DFT results

r2SCAN+rVV10 with HSE06 band edges run on CdZnTe2(001) [zincblende (100)] on top of GaSb(100), lattice match 2 (remark: not checked against measurements) finished: valence offset (film less substrate) = -0.54 eV, conduction offset (film less substrate) = 0.37 eV
r2SCAN+rVV10 with HSE06 band edges run on ZnSiAs2(110) on top of MgAs4(100) finished: valence offset (film less substrate) = -0.29 eV, conduction offset (film less substrate) = 0.00 eV
r2SCAN+rVV10 with HSE06 band edges run on P42/nmc ZrO2(001) on P42/mcm AgTaF6(001) finished: valence offset (film less substrate) = 0.10 eV, conduction offset (film less substrate) = 0.59 eV
r2SCAN+rVV10 with HSE06 band edges run on ZnSnAs2(101) on top of ScVO4(100) finished: valence offset (film less substrate) = 3.68 eV, conduction offset (film less substrate) = 0.18 eV
r2SCAN+rVV10 with HSE06 band edges run on P4/ncc Sr3SiO5(110) on R-3 MgPdF6(01-12) finished: valence offset (film less substrate) = 2.90 eV, conduction offset (film less substrate) = 4.27 eV
r2SCAN+rVV10 with HSE06 band edges run on I4/mmm SrO2(001) on Cmcm CsCuO(100) finished: valence offset (film less substrate) = -1.61 eV, conduction offset (film less substrate) = 0.91 eV
r2SCAN+rVV10 with HSE06 band edges run on GeSb2Te4(0001) on top of CaZnF4(001) finished: valence offset (film less substrate) = 5.63 eV
r2SCAN+rVV10 run on AgAlTe2(101) on top of AgInSe2(101), lattice match 2 (remark: not checked against measurements) finished: valence offset (film less substrate) = 0.36 eV, conduction offset (film less substrate) = 1.59 eV